First-principles data

* cubic ScWF6 in Fm-3m: PBEsol frequency of the lowest Γ-point optical mode (negative values denote imaginary frequencies) 57.20 1/cm
* tetragonal Sc2Pd2Sn in P4/mbm: PBEsol frequency of the lowest Γ-point optical mode (negative values denote imaginary frequencies) 74.80 1/cm
* MnCu3Te4 in P-43m: PBEsol frequency of the lowest Γ-point optical mode (negative values denote imaginary frequencies) 55.94 1/cm
* rhombohedral ScBi2Te4 in R-3m: rVV10 frequency of the lowest Γ-point optical mode (negative values denote imaginary frequencies) 21.80 1/cm